With r2SCAN+rVV10, we obtain for hexagonal YbAuSb (space group P6₃mc) an enthalpy of formation of -0.91 eV per atom.
Calculations on LiTiON (space group Pmmn) with r2SCAN meta-GGA yield a magnetic moment per atom of 0.00 μ_B/atom.
Calculations on Li3NiMnO5 (space group P2/c) with r2SCAN+U yield an enthalpy of formation of -1.91 eV per atom.
Calculations on trigonal SrYPt₂Sb₂ (space group P-3m1) with GGA-PBEsol yield an enthalpy of formation of -1.03 eV per atom.
With GGA-PBEsol, we obtain for Li2V8Au3H7 (space group Cmme) an enthalpy of formation of -0.26 eV per atom.
Calculations on monoclinic Pb₅O₃(CO₃)₂ (space group P2₁/c) with r2SCAN+rVV10 yield a magnetic moment per atom of 0.00 μ_B/atom.
Calculations on hexagonal BaAuH (space group P-6m2) with HSE06 hybrid DFT yield a computed bandgap of 2.11 eV.
Calculations on aluminogermanate sodalite Na₄Al₃Ge₃O₁₂I with r2SCAN meta-GGA yield a largest squared coupling factor of the longitudinal thickness mode of 1.8 %, a piezoelectric charge coefficient d_33 along the direction of its maximum of 4.7 pC/N, a piezoelectric coefficient e_33 along the direction of its maximum of 0.29 C/m2, a maximum e31,f of 0.26 C/m2, a maximum longitudinal piezoelectric voltage coefficient of 95.2 mV m/N and a maximum energy harvesting figure of merit e31,f²/ε of 1.4 GPa.
With r2SCAN, for the best-conducting or the mean polarisation, we obtain for CaMgAl (space group Imma) an E_pl of the lowest plasmon mode (best-conducting or average polarization) of 11.59 eV.
Calculations on monoclinic NaHCl₂ (space group C2/m) with r2SCAN+rVV10 yield a cell volume per atom of 20.8 A^3/atom.
With r2SCAN+rVV10, we obtain for NaLaAu2Sb2 (space group P-6m2) an enthalpy of formation of -0.74 eV per atom.
Calculations on trigonal SrAl₂H₂ (space group P-3m1) with phonons alone in PBEsol, at 300 K yield an electronic mean free path ℓ at room temperature of 41.2 nm.